DFT results

ordered SrCd$_{2}$Al$_{0.5}$In$_{0.5}$Si (space group No. 5), 1.5 GPa by r2SCAN meta-GGA → cell length a 6.293 Å, cell parameter along the b axis 11.78 Å, lattice constant c 6.279 Å, mass density 5.875 g/cc, mean nearest-neighbor separation 2.788 Å, minimum first-shell distance around In 2.813 Å